1. cubic MoCoBa₂O₆ in Fm3̄m, cubic, vanadium dopant on a Mo site, site fraction 1/4: r2SCAN lattice constant a 8.020 Å, mean distance from the doped site to its 6 nearest neighbours 1.929 Å, change in volume per atom -1.369 %